r2SCAN gives CuZnGaS3 (C2221) (temperature: 300, carriers: electrons, doping: 19) an n-type power factor anisotropy at 300 K (AMSET, best-axis peak over worst-axis value at the same doping) of 1.0, a maximum n-type thermoelectric figure of merit at 300 K for an assumed κL of 0.16, a deformation potential Ξ of the conduction band of 6.9 eV, an ε∞ (AMSET input) of 6.6, a relative permittivity εr (static, AMSET input) of 9.2 and an effective polar optical phonon energy of 40 meV.